Ge2Bi2S5, sheet, on the lattice of Ge2Bi2Se5 by revTPSS -> hole mass (harmonic mean over directions) 0.829 m_e
ordered Rb₀.₅K₂.₅P (P3m1, no. 156) by HSEsol (remark: doubtful) -> hole mass (harmonic mean over directions) 1.554 m_e